Calculated properties

Formula	Case	Theory	Remark	Result
a-SiMgO$_x$ (Si:Mg = 78:22)	-	r2SCAN with HSE06's shift	a learned potential made the glass	computed Tauc gap energy E$_T$ 6.513 eV; index of refraction at 633 nm 1.490
a-Al-Hf-O-N (cation ratio Al:Hf = 54:46, N/(N+O) = 0.05)	-	r2SCAN+rVV10	a learned potential made the glass	harmonic specific heat at 100 K 0.136 kJ/(kg K); harmonic specific heat at 150 K 0.215 kJ/(kg K); harmonic specific heat at 200 K 0.283 kJ/(kg K); harmonic specific heat at 250 K 0.337 kJ/(kg K); harmonic specific heat at 300 K 0.378 kJ/(kg K); harmonic specific heat at 400 K 0.434 kJ/(kg K)
amorphous Si oxynitride with 14% N	-	r2SCAN+rVV10	a learned potential made the glass; the cells have voids	Cahill-Watson-Pohl minimum thermal conductivity at T = 300 K 1.2 W/(m·K); high-temperature amorphous limit of thermal conductivity (Cahill–Pohl) 1.4 W/(m·K); speed of sound (longitudinal) 6.86 km s⁻¹; transverse speed of sound 3.98 km s⁻¹
a-ZnSnGaInO$_x$ (Zn:Sn:Ga:In = 46:29:20:5)	-	r2SCAN with HSE06's shift	a learned potential made the glass	index of refraction at 633 nm 2.041
a-AlBCaSiO$_x$ (Al:B:Ca:Si = 39:22:20:19)	-	r2SCAN+rVV10	a learned potential made the glass	average Al Born effective charge Z* 2.71 e; average B Born effective charge Z* 2.12 e; average Ca Born effective charge Z* 2.37 e; average O Born effective charge Z* -1.72 e; average Si Born effective charge Z* 3.07 e
a-ZnSnO (atomic ratio Zn:Sn:O = 28.6:14.3:57.1)	-	r2SCAN+rVV10	a learned potential made the glass	Cahill-Watson-Pohl minimum thermal conductivity at T = 300 K 0.98 W/(m·K); high-temperature amorphous limit of thermal conductivity (Cahill–Pohl) 1.1 W/(m·K); speed of sound (longitudinal) 5.30 km s⁻¹; transverse speed of sound 2.64 km s⁻¹
a-ZrNbLaO$_x$ (Zr:Nb:La = 50:30:20)	-	r2SCAN+rVV10	a learned potential made the glass	Cahill-Watson-Pohl minimum thermal conductivity at T = 300 K 0.93 W/(m·K); high-temperature amorphous limit of thermal conductivity (Cahill–Pohl) 1.0 W/(m·K); speed of sound (longitudinal) 5.14 km s⁻¹; transverse speed of sound 2.68 km s⁻¹
a-Ge–As–Te (23 at.% Ge, 42 at.% As and 35 at.% Te)	-	r2SCAN	a learned potential made the glass	ε$_s$ 19.215
a-SiAlPO$_x$ (Si:Al:P = 52:28:20)	-	r2SCAN+rVV10	a learned potential made the glass	dielectric constant (electronic part) 2.19; ε(0) 4.25
amorphous Si61B21P18 oxide	-	r2SCAN with HSE06's shift	a learned potential made the glass	computed Tauc gap energy E$_T$ 7.979 eV; index of refraction at 633 nm 1.464
a-GaZnO$_x$ (Ga:Zn = 50:50)	-	r2SCAN+rVV10	a learned potential made the glass; this method failed its lab check; its conductivities tend to be low	thermal conductivity at 100 K from Allen-Feldman theory 0.471 W/(m·K); thermal conductivity at 150 K from Allen-Feldman theory 0.606 W/(m·K); thermal conductivity at 200 K from Allen-Feldman theory 0.695 W/(m·K); thermal conductivity at 250 K from Allen-Feldman theory 0.756 W/(m·K); thermal conductivity at 400 K from Allen-Feldman theory 0.850 W/(m·K); thermal conductivity at 500 K from Allen-Feldman theory 0.879 W/(m·K)
a-Al-Si-Hf-O-N (cation ratio Al:Si:Hf = 42:36:22, N/(N+O) = 0.21)	-	r2SCAN+rVV10	a learned potential made the glass	harmonic specific heat at 100 K 0.164 kJ/(kg K); harmonic specific heat at 150 K 0.268 kJ/(kg K); harmonic specific heat at 200 K 0.357 kJ/(kg K); harmonic specific heat at 250 K 0.430 kJ/(kg K); harmonic specific heat at 300 K 0.490 kJ/(kg K); harmonic specific heat at 400 K 0.574 kJ/(kg K)
a-SiO$_2$-Na$_2$O-CaO-MgO-Al$_2$O$_3$ (25 mol% Na$_2$O, 11 mol% CaO, 8 mol% MgO and 1 mol% Al$_2$O$_3$, balance SiO$_2$)	-	r2SCAN+rVV10	a learned potential made the glass; the cells have voids; this method failed its lab check; its conductivities tend to be low	thermal conductivity at 100 K from Allen-Feldman theory 0.449 W/(m·K); thermal conductivity at 150 K from Allen-Feldman theory 0.590 W/(m·K); thermal conductivity at 200 K from Allen-Feldman theory 0.677 W/(m·K); thermal conductivity at 250 K from Allen-Feldman theory 0.735 W/(m·K); thermal conductivity at 400 K from Allen-Feldman theory 0.832 W/(m·K); thermal conductivity at 500 K from Allen-Feldman theory 0.866 W/(m·K)
a-InGaZnO (atomic ratio In:Ga:Zn:O = 14.3:14.3:14.3:57.1)	indium-site lead	HSE06	this method missed its lab check; a learned potential made the glass	site-to-site standard deviation of the vertical transition level (0 → +1) relative to the valence band maximum 0.33 eV; site-to-site standard deviation of the vertical transition level (-1 → 0) relative to the valence band maximum 0.29 eV
a-SiLaBO$_x$ (Si:La:B = 50:33:17)	-	r2SCAN+rVV10	a learned potential made the glass	harmonic specific heat at 100 K 0.215 kJ/(kg K); harmonic specific heat at 150 K 0.310 kJ/(kg K); harmonic specific heat at 200 K 0.386 kJ/(kg K); harmonic specific heat at 250 K 0.447 kJ/(kg K); harmonic specific heat at 300 K 0.498 kJ/(kg K); harmonic specific heat at 400 K 0.573 kJ/(kg K)
a-Ge–Sb–Se (32 at.% Ge, 38 at.% Sb and 30 at.% Se)	-	r2SCAN with HSE06's shift	a learned potential made the glass	index of refraction at 1550 nm 4.893
a-TiO (atomic ratio Ti:O = 33.3:66.7)	titanium-site tin	HSE06	this method missed its lab check; a learned potential made the glass; only 2 of 6 sites gave a value	site-to-site standard deviation of the vertical transition level (-2 → -1) relative to the valence band maximum 0.55 eV
a-SnInWO$_x$ (Sn:In:W = 48:32:20)	-	r2SCAN	a learned potential made the glass	ε$_s$ 14.921
a-In–Ge–Se (19 at.% In, 13 at.% Ge and 68 at.% Se)	-	r2SCAN+rVV10	a learned potential made the glass; this method failed its lab check; its conductivities tend to be low	diffuson thermal conductivity (Allen-Feldman) at 300 K 0.162 W/(m·K); thermal diffusivity at 300 K 0.119 mm²/s
a-Ag–Te (11 at.% Ag and 89 at.% Te)	-	r2SCAN+rVV10	a learned potential made the glass; this method failed its lab check; its conductivities tend to be low	diffuson thermal conductivity (Allen-Feldman) at 300 K 0.164 W/(m·K); thermal diffusivity at 300 K 0.135 mm²/s
a-AlPSiTiO$_x$ (Al:P:Si:Ti = 42:26:23:9)	-	r2SCAN with HSE06's shift	a learned potential made the glass	computed Tauc gap energy E$_T$ 4.657 eV; index of refraction at 633 nm 1.566
a-Si-Ca-B-O-N (cation ratio Si:Ca:B = 72:18:10, N/(N+O) = 0.67)	-	r2SCAN with HSE06's shift	a learned potential made the glass	computed Tauc gap energy E$_T$ 4.664 eV; index of refraction at 633 nm 1.891
a-Ge–Sb–Se (14 at.% Ge, 40 at.% Sb and 46 at.% Se)	-	r2SCAN	a learned potential made the glass	ε$_s$ 20.261
a-TaAlHfO$_x$ (Ta:Al:Hf = 36:35:29)	-	r2SCAN+rVV10	a learned potential made the glass; this method failed its lab check; its conductivities tend to be low	thermal conductivity at 600 K from Allen-Feldman theory 0.920 W/(m·K)